Computed values

When tetragonal Cu₄Zn₄Al [I4/mmm] is calculated with MS-PBEl, the density of electronic states g(E) within roughly 0.2 eV on either side of the Fermi level is 0.223 states/eV per atom.
We ran HSE06 on the tetragonal LaCu₂P₂(101) surface [I4/mmm] (11.0 Å thick) and found that its density of electronic states g(E) within roughly 0.2 eV on either side of the Fermi level is 0.234 states/eV per atom.